Calculated properties

With DFT-HSE06, we obtain for As substituting for Sb (site 1 of 2) in Y8Sb3Te4 (C2/m) (1 in 6) (remark: doubtful: it includes the strain energy of another functional's geometry) a substitution energy of -0.93 eV.

Calculations on the In_Al defect in AlLaGe (P63/mmc) (1/12 substitution) with DFT (LDA) (remark: doubtful: it includes the strain energy of another functional's geometry) yield a substitution energy of 0.36 eV.

With DFT-PBEsol, we obtain for the I_Te defect (next to 2 Bi, 3 In and 1 Sb) in BiIn2SbTe4 (P2/m) (1/16 substitution) (remark: doubtful) a substitution energy of 0.08 eV.

With DFT-r2SCAN, we obtain for the Pd_Co defect in AlCo2Si2 (P-3m1) (1/12 substitution) a substitution energy of 0.28 eV.

Calculations on the Hf_Y defect (5-fold site) in Y4C5 (Pbam) (1/16 substitution) with MACE-MPA-0 (machine-learned potential) yield a substitution energy of -0.19 eV.

Calculations on the Mo_Ta defect in W5Nb2Ta (I4/mmm) (1/4 substitution) with r2SCAN-L yield a substitution energy of 0.06 eV.

With PET-OMat-S (machine-learned potential), we obtain for the Cu_Fe defect (13-fold site) in Fe2Si (P-62m) (1/18 substitution) a substitution energy of 0.65 eV.

Calculations on the W_Zn defect in wurtzstannite ZnCu2GeS4 (1/4 substitution) with DFT-r2SCAN yield a substitution energy of 3.64 eV.

With DFT-PBEsol, we obtain for the In_Mg defect in Mg2SiO4 (Fd-3m) (1/16 substitution) a substitution energy of 5.74 eV.

With DFT-PBEsol, we obtain for the Pd_Sn defect in NiAs-type CuSn (P63/mmc) (1/16 substitution) a substitution energy of 0.62 eV.

With DFT-r2SCAN, we obtain for Pd substituting for Ag in Ca3Ag2Al7 (R-3m) (1 in 8) a substitution energy of -1.35 eV.

With DFT-PBEsol, we obtain for In substituting for Si in Sn2GeSi (P-6m2) (1 in 8) (remark: doubtful) a substitution energy of 0.36 eV.

With DFT-HSE06, we obtain for the Au_Si defect in CrB-type ZrSi (1/12 substitution) a substitution energy of 1.01 eV.

Calculations on the Ge_Sb defect in AgLaSb (P63/mmc) (1/12 substitution) with optB88-vdW (remark: doubtful: it includes the strain energy of another functional's geometry) yield a substitution energy of 0.67 eV.

Calculations on the Zn_Ni defect (site 1 of 4) in SnIn2Ni9 (P4/mmm) (1/36 substitution) with DFT-r2SCAN yield a substitution energy of -0.04 eV.

Calculations on Sb substituting for Ta in Ta2Pt3S2Se8 (P-1) (1 in 4) with SOGGA11 (remark: doubtful: it includes the strain energy of another functional's geometry) yield a substitution energy of 2.01 eV.

With TM, we obtain for the Au_Fe defect in full-Heusler Fe2MnSi (1/16 substitution) (remark: doubtful: it includes the strain energy of another functional's geometry) a substitution energy of 1.98 eV.

With PET-OMAD-S (machine-learned potential), we obtain for the Ga_Al defect in AlCu7 (Fm-3m) (1/4 substitution) a substitution energy of 0.21 eV.

With r2SCAN+rVV10, we obtain for the Ge_Ga defect (4-fold site) in Ga3K (F222) (1/18 substitution) (remark: doubtful: it includes the strain energy of another functional's geometry) a substitution energy of 0.64 eV.

With DFT-r2SCAN, we obtain for the Se_Te defect (site 3 of 7) in Zn2Hg3Cd2Te7 (Cm) (1/21 substitution) a substitution energy of -0.07 eV.

With r2SCAN+D3(BJ)-ATM, we obtain for the Ta_W defect (next to 2 Mo, 1 Nb and 5 W) in MoW4Nb (C2/m) (1/24 substitution) a substitution energy of -0.27 eV.

Calculations on the Ag_Zn defect (next to 1 Al, 8 Au and 5 Zn) in AlZn4Au5 (P4/mmm) (1/16 substitution) with r2SCAN+rVV10 yield a substitution energy of 0.15 eV.

Calculations on the Mg_In defect in MnIn2TeO8 (Cmmm) (1/4 substitution) with DFT-r2SCAN yield a substitution energy of -0.89 eV.

With vdW-DF-cx, we obtain for the O_Cl defect (next to 1 Mg and 2 Mn) in a sheet of MnMg2Cl6 (1/18 substitution) (remark: doubtful: it includes the strain energy of another functional's geometry) a substitution energy of -0.02 eV.